Formula & System & Method & Remark & Result \\
\hline
a-HfO$_2$ with an OH site density of 6.7 sites/nm² & reaction C8H11O2Si* + H2O → C8H12O3Si + H* at a full inhibitor layer of trimethoxy(phenyl)silane (bound by SiPh(OMe)3 + H* → SiC8H11O2* + CH4O; 2.5 per nm²), supercell area 1.19 nm², p$_{gas}$ = 10 Pa & transition-state theory on rev-vdW-DF2//r2SCAN+rVV10 & r2SCAN+rVV10 missed its lab check on layers' densities and losses; a higher saddle may lie on the way; one patch of a glass that a learned potential made; with estimated vibrations & log10(k/s⁻¹) from the adsorbed state at 250 °C 1.8 \\
bare TiN(100) & reaction MoO2Cl2 → MoO2Cl* + Cl* at a full inhibitor layer of pyridine (bound by pyridine → C5H4N* + ½ H2; 4.5 per nm²), 1.78 nm² cell, gas at 10 Pa & transition-state theory on rev-vdW-DF2//r2SCAN+rVV10 & not checked against measurements; from a constrained structure, not a true saddle; the adsorbed precursor is ionized, so this holds only at about one per cell; the top may be a constrained point on the way into the layer; with estimated vibrations & log10(k/s⁻¹) from the adsorbed state at 400 °C 4.9; log10 of the one-way (forward) rate per site in s⁻¹ at 400 °C, with no reverse reaction -1.6 \\
W(110) (clean surface) & H2O adsorbed on a full inhibitor layer of aniline (bound by aniline → C6H6N* + ½ H2; 2.7 per nm²), supercell area 1.48 nm², p$_{gas}$ = 10 Pa & transition-state theory on r2SCAN+rVV10 & this method missed its lab check on layers' densities and losses & log₁₀ of the equilibrium fractional surface coverage of the undissociated molecule at 250 °C, reactions excluded -7.4 \\
Ru(10$\bar{1}$0) (clean surface) & reaction Ru(EtCp)2 → C14H17Ru* + H* (by C-H scission; Ru(EtCp)2 = bis(ethylcyclopentadienyl)ruthenium) at a full inhibitor layer of aniline (bound by aniline → C6H6N* + ½ H2; 3.3 per nm²), supercell area 0.92 nm², p$_{gas}$ = 10 Pa & transition-state theory on optB88-vdW//r2SCAN+rVV10 & not checked against measurements; crowded by its periodic images; its electronic state is in doubt; r2SCAN+rVV10's magnetism here may be an artefact; the inhibitors move aside, over an unknown barrier; with estimated vibrations & Arrhenius E$_a$ of the reaction from the adsorbed state at 250 °C 1.85 eV; log10(k/s⁻¹) from the adsorbed state at 250 °C -4.2 \\
Cu(100)(c(2×2))-Cl with Cl at θ = 0.5 in hollow sites of fourfold coordination & reaction HfCl4 → HfCl4 (which only trades Cl with the surface, and is left with no bond to it), A = 1.01 nm² per cell & r2SCAN+rVV10 & - & d$_{TS}$(Hf–Cl) of the bond cleaved in the reaction 2.51 Å; lower bound on the imaginary frequency along the reaction coordinate at the transition state 21 cm⁻¹; ΔE$_{ZPE}$ of the transition state with respect to the isolated reactants 0.02 eV \\
methylated amorphous SiO$_2$ as a model for SiOCH, with 2.8 Si–CH$_3$ nm⁻² and 1.4 OH nm⁻² & reaction C2H3O2* + HCl → AcOH + Cl* at a full inhibitor layer of acetic acid (bound by AcOH + OH* → C2H3O2* + H2O; 0.7 per nm²), supercell area 1.45 nm², p$_{gas}$ = 10 Pa & transition-state theory on HSE06-D3(BJ)//r2SCAN+rVV10 & r2SCAN+rVV10 missed its lab check on layers' densities and losses; a higher saddle may lie on the way; one patch of a glass that a learned potential made; the saddle covers only part of the step; the slab may have a lower form & lg(r$_{net}$ / s⁻¹) per site, competing pathways excluded, T = 150 °C -4.7; lg(r$_{net}$ / s⁻¹) per site, competing pathways excluded, T = 250 °C -3.7; lg(r$_{net}$ / s⁻¹) per site, competing pathways excluded, T = 350 °C -3.1; lg(r$_{net}$ / s⁻¹) per site, competing pathways excluded, T = 450 °C -2.6 \\